1. CaCuB (P-6m2): N12 (remark: doubtful: it relaxed to a cell whose proportions differ from the given one's by over 8%) density of states within about 0.2 eV of the Fermi level 0.632 states/eV per atom, mean Fermi velocity 5.677 10⁵ m/s, shear modulus (Hill average) 21.88 GPa, Young's modulus (Hill average) 60.01 GPa, elastic constant C11 121.0 GPa, elastic constant C12 93.15 GPa
2. Mg6AuZn (I4/mmm, No. 139): mBEEF density of states within about 0.2 eV of the Fermi level 0.360 states/eV per atom
3. TaAu3 (P63/mmc, No. 194), on the lattice of TaRh3: M11-L (remark: doubtful: the average over energy may be far from the value at the Fermi level itself, and can even change the other way) density of states within about 0.2 eV of the Fermi level 0.718 states/eV per atom
4. La2CdAl7 (P4mm): DFT-LDA (remark: doubtful: the average over energy may be far from the value at the Fermi level itself, and can even change the other way) density of states within about 0.2 eV of the Fermi level 0.467 states/eV per atom
5. NbNiCuAl (P63mc, No. 186), on the lattice of ZrNiCuAl: r2SCAN meta-GGA density of states within about 0.2 eV of the Fermi level 0.571 states/eV per atom
6. AgCuC2 (C2/m), on the lattice of AgCuO2: DFT (PBEsol) density of states within about 0.2 eV of the Fermi level 0.251 states/eV per atom, mean Fermi velocity 3.759 10⁵ m/s, Drude plasma energy (mean over directions) 3.270 eV, resistivity times mean free path, ρλ (mean over directions) 22.56 10⁻¹⁶ Ω m²
7. CaIrAs (P-6m2, No. 187): MS2 density of states within about 0.2 eV of the Fermi level 0.609 states/eV per atom, mean Fermi velocity 5.349 10⁵ m/s
8. epsilon-Ag3Sn, +1.5% uniaxial strain along [010], other dimensions held: r²SCAN+SOC density of states within about 0.2 eV of the Fermi level 0.254 states/eV per atom, energy relative to the unstrained cell 1.636 meV/atom, uniaxial stress, positive in tension 1.681 GPa
9. NbMoCu6 (P4/mmm, No. 123), on the lattice of NbMoAl6: HSE06 hybrid DFT density of states within about 0.2 eV of the Fermi level 0.328 states/eV per atom, spin polarisation near the Fermi level -11.71 %, largest spin moment on one atom 2.648 μB
10. HfZrCo2Zn (Imm2), +0.75% uniaxial strain along [010]: DFT (PBEsol) density of states within about 0.2 eV of the Fermi level 0.890 states/eV per atom, energy relative to the unstrained cell 0.591 meV/atom, uniaxial stress, positive in tension 1.487 GPa
11. SbTe5 (P2/m, No. 10), +2% biaxial strain in the (001) plane: DFT-LDA density of states within about 0.2 eV of the Fermi level 0.558 states/eV per atom, mean in-plane stress, positive in tension 0.754 GPa
12. TaMo (Amm2, No. 38): r²SCAN+rVV10+SOC density of states within about 0.2 eV of the Fermi level 0.773 states/eV per atom